DFT results

1. Co2ThSiC in Cmcm, orthorhombic: r²SCAN Th 6d contribution to N(E_F) in states per eV per Th atom 0.42, Th 5f contribution to N(E_F) in states per eV per Th atom 0.24, Co 3d contribution to N(E_F) in states per eV per Co atom 0.71, Si 3p contribution to N(E_F) in states per eV per Si atom 0.18, C 2p contribution to N(E_F) in states per eV per C atom 0.33
2. C3H4N4 in P-1, triclinic: r2SCAN+rVV10 elastic constant C45 -0.3 GPa, elastic constant C46 -8.9 GPa, elastic constant C56 -2.1 GPa
3. PtZnBi2O6 in P2_1/c, monoclinic: r²SCAN average electron effective mass 0.79 m_0
4. CrCo4Ni in P4/mmm: r²SCAN spectral position of the reflectivity minimum 520 nm, reflectivity at the dip 62 %
5. MnMoV2B4 in Pmm2, orthorhombic: r²SCAN largest sphere-integrated spin magnetic moment 2.50 Bohr magnetons
6. CuPt2Co in P4/mmm, tetragonal: r²SCAN elastic constant C11 404 GPa, elastic constant C12 113 GPa, elastic constant C13 175 GPa, elastic constant C33 279 GPa, elastic constant C44 111 GPa, elastic constant C66 55.0 GPa
7. Ba2CaS2I2 in I4/mmm: r2SCAN+rVV10 m_e* (DOS) 1.2 m_0, effective conduction band density of states (300 K) 3.1e+19 cm⁻³, CB1–CB2 separation 0.00 eV, hole effective mass 0.89 m_0, hole DOS effective mass 2.8 m_0, effective valence band density of states (300 K) 1.2e+20 cm⁻³
8. Al3Rh4Sc in P4/mmm, tetragonal: r²SCAN (remark: metallic, and in good metals electrons carry most of the heat) B/G 2.01, longitudinal acoustic velocity 6.39 km/s, transverse sound velocity 3.49 km/s, average sound speed v_avg 3.90 km/s, Debye temperature 481 K, minimum lattice contribution to the thermal conductivity 1.3 W m-1 K-1